Simulation summary

Compound  System  Method  Shortest bond length from Cu to the ligand's amine N [Å]  Longest bond length from Cu to the ligand's amine N [Å]  Cu–O(carboxyl) bond length [Å]
[Cu(C2H4NO2)2]⁻ in aqueous solution  distorted T-shaped, singlet, ligand bound by 2 amine N and 1 carboxyl O; ligand, in any protonation state: glycinate  B3LYP-D4/C-PCM with no outer waters  1.951  1.966  2.352